First-principles data

tetragonal Ca2AlTaO6 [#123] | HSE06@PBE | calculated band gap 3.6 eV